DFT results

1. pseudomorphic 2 ML Re/Ru(0001): DFT-PBEsol (remark: the added element's arrangement is assumed) work function 5.3 eV
2. (111) tetragonal CuAl2 surface in I4/mcm, outer planes as cut: Al2/Al/Cu2/Al at depths of 0.0/0.6/0.8/1.0 Å, axes: 6.0 × 6.0 × 4.9 Å: r²SCAN+rVV10//rev-vdW-DF2 (remark: not checked against measurements) work function 4.3 eV